Simulation summary

DFT (r2SCAN) gives K3Sc3SnS8 in R-3m (at 600 K) a median free path (heat carriers) of 11 nm, a median speed (heat carriers) of 2.9 km/s and a median lifetime (heat carriers) of 3.5 ps.

r²SCAN+U predicts that Sr2MnHfO6 in C2/m, monoclinic (300 K) has a median free path (heat carriers) of 4.1 nm, a median speed (heat carriers) of 2.7 km/s and a median lifetime (heat carriers) of 1.9 ps.

DFT (r2SCAN) gives Ca2GeB2O7 in P-421m (at 300 K) a median free path (heat carriers) of 47 nm, a median speed (heat carriers) of 4.4 km/s and a median lifetime (heat carriers) of 11 ps.

DFT (r2SCAN) gives MgZn3(CO3)4 in R-3, rhombohedral (300 K) a median free path (heat carriers) of 20 nm, a median speed (heat carriers) of 3.4 km/s and a median lifetime (heat carriers) of 4.7 ps.

r²SCAN+rVV10 gives Cs4ZrO4 in P21/c (at 300 K) a median free path (heat carriers) of 7.2 nm, a median speed (heat carriers) of 1.3 km/s and a median lifetime (heat carriers) of 5.5 ps.

DFT (r2SCAN) gives barylite-2O BaBe2Si2O7 (600 K) a median free path (heat carriers) of 2.4 nm, a median speed (heat carriers) of 2.5 km/s and a median lifetime (heat carriers) of 1.2 ps.

DFT (r2SCAN) predicts that Nd2Be2SiO7 in P-421m (at 300 K) has a median free path (heat carriers) of 87 nm, a median speed (heat carriers) of 3.7 km/s and a median lifetime (heat carriers) of 24 ps.

r²SCAN+U predicts that ZnNiFeF6 in P42nm, tetragonal (300 K) has a median free path (heat carriers) of 19 nm, a median speed (heat carriers) of 2.8 km/s and a median lifetime (heat carriers) of 6.1 ps.

DFT (r2SCAN) predicts that GeRuS in Pmn21, orthorhombic (300 K) has a median free path (heat carriers) of 71 nm, a median speed (heat carriers) of 3.2 km/s and a median lifetime (heat carriers) of 20 ps.

DFT (r2SCAN) predicts that zircon-type NbBO4 (300 K) has a median free path (heat carriers) of 110 nm, a median speed (heat carriers) of 5.0 km/s and a median lifetime (heat carriers) of 20 ps.

DFT (r2SCAN) predicts that Al2Se3 (dialuminum triselenide) in Cc, monoclinic (300 K) has a median free path (heat carriers) of 85 nm, a median speed (heat carriers) of 2.1 km/s and a median lifetime (heat carriers) of 37 ps.

r²SCAN+U predicts that Ba3Mn2O6 in I4/mmm, tetragonal (300 K) has a median free path (heat carriers) of 21 nm, a median speed (heat carriers) of 2.7 km/s and a median lifetime (heat carriers) of 6.9 ps.